With transition-state theory on r2SCAN+rVV10 (no better than guessing on published processes), we obtain for the initial uptake of bis(ethylcyclopentadienyl)ruthenium after the inhibitor 3-hexyne (100 Pa; a full layer wherever it stays) on bare Co(0001) vs. methylated amorphous SiO2 standing in for SiOCH, σ(Si-CH3) = 2.8 nm⁻², σ(OH) = 1.4 nm⁻² (precursor partial pressure 10 Pa) (remark: this method missed its lab check on sticking probabilities; first steps on ideal surfaces, not a film's selectivity; one patch of a glass that a learned potential made; the limits are for a further step that takes 1 s or no time; the slab may have a lower form; this approach missed its lab check on selectivity; uptake on Co(0001) is rough; uptake on SiOCH may be too high) a lower limit of the common logarithm of the Co(0001)-to-SiOCH uptake-rate ratio at 150 °C of -3.0 and an upper bound for the uptake rate on Co(0001) relative to that on SiOCH, as log10, at 150 °C of 1.0.